DFT results

CaCoRuAs2 in I-4m2, tetragonal by r2SCAN -> ρλ along the worst axis 17.5 ×10⁻¹⁶ Ω m²